First-principles data

Crystal & Symmetry & Method & K_0 [GPa] \\
\hline
As2SeTe2 & R3m, #160 & PBE+D4 & 51 \\
F6TiTl2 & P-3m1, #164 & PET-MAD-S 1.6 (machine-learned potential) & 35 \\